{"compound": "RuSi₂", "space_group": "#225", "system": "lattice parameters set to CoSi₂ values", "method": "rSCAN", "calculated band gap Eg [eV]": 0.00}